First-principles data

According to TPSS, Hf₃ZrN₂ (Amm2, No. 38) has an enthalpy of formation of -1.32 eV atom⁻¹.
According to GGA-PBE, CsTlBr₃ (Pm3̄m, No. 221) has an electronic density of states near the Fermi level (within about 0.2 eV) of 0.243 states/eV per atom.